AM05 gives the (11-20) face of magnesium copper arsenide MgCuAs (P3m1) (8.2 Å thick film) (remark: doubtful: it includes the strain energy of another functional's geometry) a surface energy of 0.95 J/m².

GGA-PBEsol predicts that the (100) face of Y2Cr2CSi2 (C2/m) (8.5 Å thick film) has a density of states within about 0.2 eV of the Fermi level of 0.762 states/eV per atom, a spin polarisation near the Fermi level of 22.07 % and a largest spin moment on one atom of 2.237 μB.